trigonal Ga2Ca2SeS4 in #164; rev-vdW-DF2; heat of formation -1.30 eV/atom
orthorhombic Mo4Gd4O11 in #55; r2SCAN+U; crystallographic density Dx 7.65 g/cm3; E_hull (compound itself excluded from the hull) 112 meV atom⁻¹
tetragonal ZnCdGe2P4 in #82; a thermal average over PBEsol's bands (fitted to HSE06's, with spin-orbit coupling); hole transport effective mass m*σ from HSE06 bands 0.482 m0
rock-salt gallium monotelluride in #225; r2SCAN+rVV10; crystallographic density Dx 6.63 g/cm3; E_hull (compound itself excluded from the hull) 185 meV atom⁻¹; cohesive energy 3.00 eV/atom; electronic density of states at the Fermi level N(EF) 0.36 per eV per atom; vs experiment: GaTe (monoclinic, C2/m): density 5.44 g/cm³
LiPt7 in Fm-3m; the Boltzmann equation for a metal (on r2SCAN's electron-phonon coupling, with PBEsol's spin-orbit correction); r2SCAN electron mean free path at 300 K, including any spin-orbit correction 5.0 nm; r2SCAN electron-phonon resistivity at 300 K, SOC-corrected where applicable 15.67 micro-ohm cm; ρ(300 K) for 8 nm × 8 nm wire (r2SCAN, SOC-corrected where applicable) 24.4 micro-ohm cm; τ_Drude (300 K, r2SCAN, SOC-corrected where applicable) 9.2 fs; resistivity anisotropy ρ_max/ρ_min (r2SCAN, with any spin-orbit correction) 1.00; r2SCAN electron-phonon resistivity at 300 K in the lowest-resistivity direction, including any SOC correction 15.67 micro-ohm cm
tetragonal V2BiLaO8 in #119; HSE06; heat of formation -2.56 eV/atom
tetragonal CuNbHf in #129; r²SCAN; atomic volume 17.1 Å³ per atom
orthorhombic GaCdON in #29, carriers: holes; HSE06 with spin-orbit coupling where it matters, averaged at 300 K, over all directions; average hole effective mass (HSE06) 1.22 m0
cubic Be3ZnSe4 in #215; r²SCAN; lattice thermal conductivity κa at 300 K from r2SCAN BTE calculations 28.06 W/m-K; lattice thermal conductivity along the b axis at 300 K (BTE, r2SCAN) 28.06 W/m-K; phonon thermal conductivity along the c axis at 300 K from r2SCAN Boltzmann transport calculations 28.06 W/m-K; κ-weighted median phonon MFP (r2SCAN, BTE, 300 K) 158.0 nm; direction-averaged phonon thermal conductivity of the isotopically pure crystal at 300 K from the Boltzmann transport equation with r2SCAN 32.17 W/m-K; τ_4ph⁻¹/τ_tot⁻¹ for heat-carrying modes (r2SCAN-BTE, T = 300 K) 6.1 %
rhombohedral NbAl2LiO6 in #146; r²SCAN; magnetic moment per atom 0.00 μB per atom
delta-Al3Pd2; r²SCAN; magnetic moment per atom 0.00 μB per atom
monoclinic BiHgNa3 in #11; Meep, on r2SCAN+rVV10; contrast of the reticle's dense line/space pattern 95.1 %; best focus (BF) difference between two pitches on the photomask 18.7 nm
rhombohedral HfMgBr6 in #146; r2SCAN+U; heat of formation -1.65 eV/atom
Sr2MnO4 in I4/mmm, (001) surface; r²SCAN; surface formation energy 0.66 J/m^2
Cu5Ge3 in P63/mcm; r2SCAN+rVV10; heat of formation 0.21 eV/atom
monoclinic VPrO3 in #14; r2SCAN+U; modulus of elasticity in shear 78 GPa; modulus of elasticity 206 GPa